DFT-PBEsol run on AlGa₃ (Pm3̄m) (remark: doubtful) finished: mixing energy relative to Al and Ga in the Fm3̄m structure = 22.95 meV atom⁻¹